Computed values

[r²SCAN with HSE06 band edges] sellaite (magnesium difluoride), Si in an interstitial position, at the chemical-potential limit giving the lowest formation energy, Δμ(Si) = 0 eV (elemental reference) (remark: a lower state may be missing; an unsure finite-size correction; the guest may have taken a host atom's site; not checked against measurements): ΔE_f(q = +2) with the Fermi energy at the VBM = -5.45 eV, formation energy for E_F in the middle of the band gap = 4.02 eV
[r²SCAN with HSE06 band edges] zinc-blende cadmium monosulfide, O substitutional on S, best-case growth conditions for incorporation, μ_O = -1.89 eV and μ_S = -0.99 eV with the elemental standard states as zero (remark: not checked against measurements): ΔE_f(q = +2) with the Fermi energy at the VBM = 1.10 eV, ΔE_f(q = 0) with the Fermi energy at the VBM = 0.59 eV, formation energy for E_F in the middle of the band gap = 0.59 eV
[r²SCAN with HSE06 band edges + a polaron self-interaction correction] monoclinic hafnium(IV) oxide, C substitutional on Hf, best-case growth conditions for incorporation, μ_C = -1.89 eV and μ_Hf = -9.21 eV with the elemental standard states as zero (remark: not checked against measurements): ΔE_f(q = +1) with the Fermi energy at the VBM = 1.19 eV
[HSE06] cubic calcium difluoride, As substitutional on Ca, atoms exchanged with reservoirs of the pure elements (remark: not checked against measurements): ΔE_f(q = -2) with the Fermi energy at the VBM = 22.91 eV, ΔE_f(q = -3) with the Fermi energy at the VBM = 30.47 eV, ΔE_f(q = -4) with the Fermi energy at the VBM = 38.46 eV
[r²SCAN with HSE06 band edges] cubic diindium trioxide, Na substitutional on In, Wyckoff position 24d, 6-fold coordinated by O, mean distance 2.19 Å, chemical potentials at the lowest formation energy: Δμ(Na) = -2.34 eV, Δμ(In) = -2.98 eV (referenced to the elements) (remark: not checked against measurements): ΔE_f(q = 0) with the Fermi energy at the VBM = 3.61 eV, ΔE_f(q = -2) with the Fermi energy at the VBM = 6.64 eV, formation energy for E_F in the middle of the band gap = 3.61 eV
[r²SCAN with HSE06 band edges] 4H-SiC in P63mc, H on C's site, on the 2a site with 4 Si neighbours at a mean 1.89 Å, in the growth that favours it most, with chemical potentials relative to the elements of -0.71 eV for H and -0.59 eV for C (remark: not checked against measurements): ΔE_f(q = +2) with the Fermi energy at the VBM = 2.17 eV, ΔE_f(q = +1) with the Fermi energy at the VBM = 3.00 eV, ΔE_f(q = 0) with the Fermi energy at the VBM = 5.02 eV, ΔE_f(q = -1) with the Fermi energy at the VBM = 7.75 eV, ΔE_f(q = -2) with the Fermi energy at the VBM = 11.07 eV, formation energy for E_F in the middle of the band gap = 4.56 eV
[r²SCAN with HSE06 band edges] aluminium arsenide, Ca substitutional on Al, best-case growth conditions for incorporation, μ_Ca = -2.56 eV and μ_Al = -1.21 eV with the elemental standard states as zero (remark: not checked against measurements): ΔE_f(q = +1) with the Fermi energy at the VBM = 2.19 eV, ΔE_f(q = -1) with the Fermi energy at the VBM = 2.96 eV, formation energy for E_F in the middle of the band gap = 1.91 eV
[r²SCAN with HSE06 band edges + a polaron self-interaction correction] ordered Ga0.125Al0.875N in No. 8, La substitutional on Ga, ordered alloy, at the chemical-potential limit that minimizes the defect formation energy, μ_La = -2.21 eV and μ_Ga = -0.27 eV referenced to the elements (remark: not converged with the cell's size; not checked against measurements): ΔE_f(q = +1) with the Fermi energy at the VBM = 2.58 eV